Calculated properties

With DD-PBE0 on HSE06 geometries, we obtain for Os substituting for Ti (OsTi) in tetragonal SrTiO3 (charge 0, spin 1, about C1 symmetry, nucleus: O with 1 Ti at 1.89 Å, 1 Os at 2.00 Å and 3 Sr at 2.74 to 2.80 Å, 2.0 Å from the atom with the most spin) (remark: some of the distortion may be the host's own) a ¹⁷O hyperfine coupling (Axx + Ayy + Azz)/3 of 0.34 MHz, an anisotropic ¹⁷O hyperfine coupling constant b (A∥ = a + 2b) of -2.49 MHz, a ¹⁷O CQ of -3.51 MHz and a ∫(ρ↑ − ρ↓) dV over the atom's Voronoi cell of 0.045 electrons. With DFT-HSE06, we obtain for a defect pair of N substituting for O and Ba substituting for Hf (NO–BaHf) in m-HfO2 (charge +2, spin 1/2, on the O site with 3 Hf at a mean 2.08 Å, about C1 symmetry, nucleus: O with 3 Hf at 2.10 to 2.16 Å, 2.65 Å from the atom with the most spin) a ¹⁷O hyperfine coupling (Axx + Ayy + Azz)/3 of -3.13 MHz, an anisotropic ¹⁷O hyperfine coupling constant b (A∥ = a + 2b) of -2.83 MHz, a ¹⁷O CQ of 1.20 MHz, an EFG asymmetry parameter η of 0.58, a ∫(ρ↑ − ρ↓) dV over the atom's Voronoi cell of 0.015 electrons and a p contribution to the site's PAW-sphere spin magnetisation of 0.012 electrons. Calculations on a defect pair of Si substituting for Ge and N substituting for O (SiGe–NO) in rutile GeO2 (P4_2/mnm, No. 136) (charge 0, spin 1/2, about C2v symmetry, nucleus: O with 3 Ge at 1.89 to 1.90 Å, 2.51 Å from the atom with the most spin) with PBEsol on HSE06 geometries yield a ¹⁷O hyperfine coupling (Axx + Ayy + Azz)/3 of 4.92 MHz, an anisotropic ¹⁷O hyperfine coupling constant b (A∥ = a + 2b) of -1.93 MHz, a ¹⁷O CQ of 7.33 MHz and a ∫(ρ↑ − ρ↓) dV over the atom's Voronoi cell of 0.006 electrons. With r2SCAN on HSE06 geometries, we obtain for a defect pair of N substituting for O and F substituting for O (NO–FO) in HfZrO4 (hafnium zirconium oxide) (Pc, No. 7) (polar orthorhombic phase, Hf and Zr in alternate (001) planes, charge +1, spin 1/2, on the O site with 1 Hf and 2 Zr at a mean 2.11 Å and the O site with 2 Hf and 1 Zr at a mean 2.11 Å, about C1 symmetry, nucleus: O with 2 Hf at 2.04 to 2.17 Å and 1 Zr at 2.16 Å, 2.63 Å from the atom with the most spin) (remark: this charge is never the stable one; in a test radical the isotropic part was over 25% off the all-electron value) a ¹⁷O hyperfine coupling (Axx + Ayy + Azz)/3 of -19.6 MHz and an anisotropic ¹⁷O hyperfine coupling constant b (A∥ = a + 2b) of -9.01 MHz. With DFT-HSE06, we obtain for a defect pair of an Al monovacancy and Hf substituting for Al (VAl–HfAl) in alpha-Al2O3 (charge +1, spin 3/2, about C1 symmetry, nucleus: O with 3 Al at 1.84 to 2.00 Å, 3.06 Å from the atom with the most spin) (remark: the ground state is unsure) a ¹⁷O hyperfine coupling (Axx + Ayy + Azz)/3 of -16.5 MHz, an anisotropic ¹⁷O hyperfine coupling constant b (A∥ = a + 2b) of -38.6 MHz, a ¹⁷O CQ of -11.9 MHz, an EFG asymmetry parameter η of 0.29, a ∫(ρ↑ − ρ↓) dV over the atom's Voronoi cell of 0.739 electrons and a s-projected spin magnetization within the atom's PAW sphere of 0.012 electrons. Calculations on a defect pair of an O self-interstitial and Ti substituting for Zr (O_i–Ti_Zr) in m-ZrO2 (charge +1, spin 1/2, about C1 symmetry, nucleus: O with 3 Zr at 2.05 to 2.15 Å and 1 O at 2.36 Å, 2.36 Å from the atom with the most spin) with PBEsol on HSE06 geometries yield a ¹⁷O hyperfine coupling (Axx + Ayy + Azz)/3 of -15.2 MHz, an anisotropic ¹⁷O hyperfine coupling constant b (A∥ = a + 2b) of -15.1 MHz, a ¹⁷O CQ of 0.93 MHz and a ∫(ρ↑ − ρ↓) dV over the atom's Voronoi cell of 0.094 electrons. With DFT-HSE06, we obtain for a defect pair of an O monovacancy and La substituting for Zr (VO–LaZr) in zircon-type ZrSiO4 (charge -2, spin 1/2, about Cs symmetry, nucleus: O with 1 Si at 1.62 Å, 1 Zr at 2.10 Å and 1 La at 2.47 Å, 5.19 Å from the atom with the most spin, mean of 2 alike) a ¹⁷O hyperfine coupling (Axx + Ayy + Azz)/3 of -6.48 MHz, an anisotropic ¹⁷O hyperfine coupling constant b (A∥ = a + 2b) of -1.31 MHz, a ¹⁷O CQ of -3.81 MHz, an EFG asymmetry parameter η of 0.10, a ∫(ρ↑ − ρ↓) dV over the atom's Voronoi cell of 0.018 electrons and a s-projected spin magnetization within the atom's PAW sphere of 0.001 electrons. With PBEsol on HSE06 geometries, we obtain for a defect pair of Mg substituting for Ga and F substituting for O (MgGa–FO) in monoclinic Ga2O3 (charge +1, spin 1/2, on the O site with 3 Ga at a mean 1.91 Å and the Ga site with 6 O at a mean 2.00 Å, about C1 symmetry, nucleus: O with 3 Ga at 1.84 to 1.97 Å, 3.04 Å from the atom with the most spin) a ¹⁷O hyperfine coupling (Axx + Ayy + Azz)/3 of -4.43 MHz, an anisotropic ¹⁷O hyperfine coupling constant b (A∥ = a + 2b) of -8.94 MHz, a ¹⁷O CQ of 3.95 MHz and a ∫(ρ↑ − ρ↓) dV over the atom's Voronoi cell of 0.057 electrons. Calculations on Os substituting for Mg (OsMg) in cubic MgO (magnesium oxide) (Fm-3m, No. 225) (charge +2, spin 1, about D4h symmetry, nucleus: O with 6 Mg at 2.09 to 2.13 Å, 3.62 Å from the atom with the most spin, mean of 8 alike) with DFT-HSE06 yield a ¹⁷O hyperfine coupling (Axx + Ayy + Azz)/3 of -0.16 MHz, an anisotropic ¹⁷O hyperfine coupling constant b (A∥ = a + 2b) of -0.18 MHz, a ¹⁷O CQ of 0.08 MHz, a ∫(ρ↑ − ρ↓) dV over the atom's Voronoi cell of 0.001 electrons and a p contribution to the site's PAW-sphere spin magnetisation of 0.001 electrons. Calculations on Ru substituting for Ti (RuTi) in rutile TiO2 (P4_2/mnm, No. 136) (charge +3, spin 1/2, about Cs symmetry, nucleus: O with 3 Ti at 1.84 to 2.01 Å, 4.6 Å from the atom with the most spin, mean of 4 alike) with r2SCAN on HSE06 geometries (remark: in a test radical the isotropic part was over 25% off the all-electron value) yield a ¹⁷O hyperfine coupling (Axx + Ayy + Azz)/3 of -1.08 MHz and an anisotropic ¹⁷O hyperfine coupling constant b (A∥ = a + 2b) of -0.62 MHz. Calculations on the K interstitial (K_i) in α-quartz SiO2 (P3_221, No. 154) (charge 0, spin 1/2, about C1 symmetry, nucleus: O with 2 Si at 1.60 to 1.75 Å and 1 K at 2.76 Å, 1.75 Å from the atom with the most spin) with DFT-HSE06 (remark: this charge is never the stable one) yield a ¹⁷O hyperfine coupling (Axx + Ayy + Azz)/3 of -116 MHz, an anisotropic ¹⁷O hyperfine coupling constant b (A∥ = a + 2b) of -19.0 MHz, a ¹⁷O CQ of -4.01 MHz, an EFG asymmetry parameter η of 0.79, a ∫(ρ↑ − ρ↓) dV over the atom's Voronoi cell of 0.132 electrons and a s-projected spin magnetization within the atom's PAW sphere of 0.013 electrons. With DD-PBE0 on HSE06 geometries, we obtain for Si on In's site next to Zn on In's site in bixbyite In2O3 (Ia-3) (charge +1, spin 1/2, on the In site with 6 O at a mean 2.19 Å and the In site with 6 O at a mean 2.19 Å, about C1 symmetry, nucleus: O with 1 Si at 1.65 Å and 1 In at 2.33 Å, 2.23 Å from the atom with the most spin) (remark: a lower, rearranged state exists) a ¹⁷O hyperfine coupling (Axx + Ayy + Azz)/3 of -46.3 MHz, an anisotropic ¹⁷O hyperfine coupling constant b (A∥ = a + 2b) of -68.6 MHz, a ¹⁷O CQ of 6.97 MHz and a ∫(ρ↑ − ρ↓) dV over the atom's Voronoi cell of 0.416 electrons. Calculations on a defect pair of an O self-interstitial and Hf substituting for Y (O_i–Hf_Y) in cubic Y2O3 (Ia-3, No. 206) (charge 0, spin 1/2, on the Y site with 6 O at a mean 2.28 Å, about C1 symmetry, nucleus: O with 4 Y at 2.23 to 2.32 Å, 2.82 Å from the atom with the most spin) with DFT-HSE06 (remark: this charge is never the stable one) yield a ¹⁷O hyperfine coupling (Axx + Ayy + Azz)/3 of -5.34 MHz, an anisotropic ¹⁷O hyperfine coupling constant b (A∥ = a + 2b) of -4.45 MHz, a ¹⁷O CQ of -0.73 MHz, an EFG asymmetry parameter η of 0.59, a ∫(ρ↑ − ρ↓) dV over the atom's Voronoi cell of 0.024 electrons and a s-projected spin magnetization within the atom's PAW sphere of 0.001 electrons. Calculations on Ag on Zn's site next to Al on Zn's site in wurtzite ZnO (P63mc) (charge +1, spin 1/2, about C1 symmetry, nucleus: O with 3 Zn at 1.97 to 1.99 Å and 1 Ag at 2.12 Å, 2.12 Å from the atom with the most spin) with r2SCAN on HSE06 geometries (remark: in a test radical the isotropic part was over 25% off the all-electron value) yield a ¹⁷O hyperfine coupling (Axx + Ayy + Azz)/3 of -52.5 MHz and an anisotropic ¹⁷O hyperfine coupling constant b (A∥ = a + 2b) of -37.5 MHz. Calculations on a defect pair of Ti substituting for Hf and P substituting for Si (TiHf–PSi) in zircon-type HfSiO4 (charge -3, spin 1, about C1 symmetry, nucleus: O with 1 Si at 1.60 Å, 1 Ti at 2.10 Å and 1 Hf at 2.13 Å, 2.1 Å from the atom with the most spin) with PBEsol on HSE06 geometries yield a ¹⁷O hyperfine coupling (Axx + Ayy + Azz)/3 of 6.39 MHz, an anisotropic ¹⁷O hyperfine coupling constant b (A∥ = a + 2b) of -0.05 MHz, a ¹⁷O CQ of -2.40 MHz and a ∫(ρ↑ − ρ↓) dV over the atom's Voronoi cell of 0.045 electrons.